First-principles data

PBE+D3(BJ) gives ordered GaTe0.25Se0.5S0.25 (space group P3m1) a lowest optical phonon at the zone centre (negative if imaginary) of 16.53 cm⁻¹.

optB88-vdW predicts that Sr2HfO4 (space group I4/mmm) (on the lattice of Sr2TiO4) has a lowest optical phonon at the zone centre (negative if imaginary) of 92.66 cm⁻¹.